First-principles data

[DFT (r2SCAN)] V4NiS8 (space group C2/m, #12): ρ = 3.91 g/cc
[DFT (r2SCAN)] In2RuY6 (space group Pmm2, #25): ρ = 5.72 g/cc
[DFT (r2SCAN)] CoLa2Ba (space group R-3m, #166) (remark: elastically unstable): ρ = 5.22 g/cc
[r2SCAN+rVV10] LaSbO3 (space group P21/m, #11): ρ = 6.58 g/cc
[DFT (r2SCAN)] RhPdZnGa (space group F-43m) (remark: elastically unstable): ρ = 10.4 g/cc
[r2SCAN+U] CuCoF4 (space group Cmmm): ρ = 4.83 g/cc
[r2SCAN+rVV10] Au3AgSr2Sb4 (space group P-4m2, #115): ρ = 8.88 g/cc
[r2SCAN+rVV10] AuLaSrTeSe2 (space group Cmcm, #63) (remark: elastically unstable): ρ = 6.69 g/cc
[DFT (r2SCAN)] Pt9RhNi2 (space group P4/mmm, #123): ρ = 18.8 g/cc
[DFT (r2SCAN)] Ru2TiSc2 (space group Cmmm, #65) (remark: elastically unstable): ρ = 6.16 g/cc
[DFT (r2SCAN)] GaAlSe2 (space group I4/mcm): ρ = 4.43 g/cc
[DFT (r2SCAN)] GaAgSr2F8 (space group C2/m, #12) (remark: elastically unstable): ρ = 4.52 g/cc
[DFT (r2SCAN)] Bi2LaBa3O9 (space group P-3m1, #164): ρ = 7.18 g/cc
[r2SCAN+U] SrFe(AsO4)2 (space group C2/m): ρ = 4.38 g/cc
[r2SCAN+U] MoSnMnO6 (space group P42nm, #102): ρ = 6.03 g/cc
[r2SCAN+U] Sr2CrTaO6 (space group I4/m): ρ = 6.83 g/cc
[DFT (r2SCAN)] Sr5V3O14 (space group P63/m, #176): ρ = 4.17 g/cc
[DFT (r2SCAN)] Zn5Pt4Mn (space group Pmma, #51) (remark: elastically unstable): ρ = 13.6 g/cc
[DFT (r2SCAN)] W2TaBiO10 (space group Amm2, #38): ρ = 8.06 g/cc; vs measured: W2TaBiO10 (P-62m): density 8300 kg/m³
[DFT (r2SCAN)] SnAlAu2Ba (space group P4/nmm, #129): ρ = 9.19 g/cc
[DFT (r2SCAN)] SnCr5Se8 (space group Cm, #8): ρ = 5.45 g/cc
[DFT (r2SCAN)] Rh2FeTi (space group P4/mmm, #123): ρ = 9.33 g/cc
[DFT (r2SCAN)] Ir2Ba5O10 (space group C2221, #20): ρ = 7.37 g/cc
[DFT (r2SCAN)] CaRuSb2 (space group P4/nmm): ρ = 6.55 g/cc
[DFT (r2SCAN)] RuCuTeO6 (space group C2/c, #15): ρ = 6.37 g/cc
[DFT (r2SCAN)] Pt4Pd2Y2P (space group I4/mmm, #139): ρ = 12.6 g/cc
[DFT (r2SCAN)] FeMn3 (space group Cmcm, #63): ρ = 6.99 g/cc
[r2SCAN+rVV10] Pa3Sb4 (space group I-43d, #220): ρ = 10.2 g/cc
[r2SCAN+U] TlFeF3 (space group Cmmm) (remark: elastically unstable): ρ = 7.21 g/cc
[DFT (r2SCAN)] Ru6Sr7O21 (space group R3, #146): ρ = 6.11 g/cc
[r2SCAN+rVV10] RbGeCl3 (space group P21/m, #11): ρ = 2.97 g/cc
[DFT (r2SCAN)] VMg2N3 (space group C2/c, #15): ρ = 3.52 g/cc